Task: estimate the SevenNet-0 (machine-learned potential) result for Ni4Pd (No. 12).
Answer: cell volume per atom 11.8 Å³ per atom

Q: What does GGA-PBE give for ordered Ga0.8Al0.2P0.6Sb0.4 (No. 8)?
A: The cell volume per atom is 24.1 Å³ per atom.